First-principles data

ωB97X-D3(BJ) run on gas-phase reaction Mo(N(CH3)2)4 + cyclo[OSiH2OSiH2] → Mo(OSiH2OSiH2N(CH3)2)(N(CH3)2)3, second reactant: a molecular model of a siloxane ring of two Si; surface modeled: silica finished: product Mo-N distance for the bond that was broken = 4.34 Å, Mayer bond index for the cleaved Mo-N bond in the product = 0.00, Mo–O internuclear separation for the product's new bond = 1.93 Å, MBO(Mo–O) for the new bond in the product = 0.72, Si–N internuclear separation for the product's new bond = 1.70 Å, MBO(Si–N) for the new bond in the product = 1.18